DFT results

ordered ScCu2Si0.5Ge0.5C (space group Amm2) was studied in DFT-HSE06, where its theoretical band gap equals 0.00 eV.
Within OFR2, Sn2BiScSe2S3 (space group Cm) (+2.4% biaxial strain in the (001) plane) is found to have a theoretical band gap of 0.68 eV.